compound & system & theory & remark & shortest Mo–Ru distance between the molecule and the surface (Mo in the molecule, Ru in the surface) [Å] & shortest Cl–Ru distance between the molecule and the surface (Cl in the molecule, Ru in the surface) [Å] & shortest O–Ru distance between the molecule and the surface (O in the molecule, Ru in the surface) [Å] & largest relative Mo–O bond length change (elongation) in the adsorbed molecule [%] & q_Bader of the adsorbed molecule [e] \\
\hline
bare Ru(10-10) & MoOCl4 adsorbed, 0.92 nm² cell & r²SCAN+rVV10 & a bond of the adsorbed molecule is much longer than in the gas; r2SCAN+rVV10's magnetism here may be an artefact & 2.59 & 2.32 & 1.98 & 21 & -1.37 \\